ZnS2 (Pa-3) was studied in B3LYP, where its formation energy equals -0.45 eV/atom.